r2SCAN predicts that K<sub>3</sub>RuO<sub>5</sub> (P3<sub>1</sub>21) has an average atomic basin volume of potassium from Bader analysis of 19.4 Å3, an average atomic basin volume of ruthenium from Bader analysis of 10.7 Å3 and an average atomic basin volume of oxygen from Bader analysis of 16.9 Å3.
r2SCAN gives Ba<sub>6</sub>Sr<sub>5</sub>Ca (Immm) a magnetization M of 0.04 Bohr magnetons per atom.
r2SCAN predicts that MgTaCoIr (F-43m) has a B<sub>0</sub> of 198 GPa.
r2SCAN predicts that La<sub>2</sub>Cu<sub>2</sub>Si (Cmmm) has an ω<sub>p</sub> of 3.29 eV, a Fermi-surface rms average of v<sub>F</sub> of 3.92 ×10⁵ m/s, a product of resistivity and mean free path of 19.0 ×10⁻¹⁶ Ω m², a minimum unscreened plasma frequency of 3.06 eV, a max. plasma freq. of 3.59 eV and a resistivity–mean free path product along the best axis of 16.5 ×10⁻¹⁶ Ω m².
r2SCAN+U shifted to the HSE06 gap predicts that Li<sub>2</sub>NiGaO<sub>4</sub> (P2/m) has a RI (long-wavelength limit) of 2.22, a clamped-ion dielectric permittivity ε(∞) of 4.95, a 589 nm refractive index of 2.67, a static electronic birefringence of 0.345, a birefringence at 589 nm of 0.642 and a direct absorption edge (α = 1 μm⁻¹) of 2.23 eV.
HSE06 predicts that CeNi<sub>2</sub>F<sub>8</sub> (C2/m) has a calculated electronic band gap of 2.02 eV.
r2SCAN+rVV10 gives C<sub>6</sub>H<sub>12</sub>N<sub>4</sub>OS (P-1) an electric field gradient V<sub>zz</sub> at O of 18.8 ×10²¹ V/m², a quadrupole asymmetry parameter for oxygen of 0.66, a size of the O NMR quadrupolar coupling C<sub>Q</sub> of 11.7 MHz, a highest NQR transition frequency for O of 3.27 MHz, an electric field gradient V<sub>zz</sub> at S of 20.9 ×10²¹ V/m² and a quadrupole asymmetry parameter for sulfur of 0.48.
r2SCAN+U predicts that Eu<sub>3</sub>FeO<sub>6</sub> (Cmc2<sub>1</sub>) has a volume of 14.1 A^3/atom.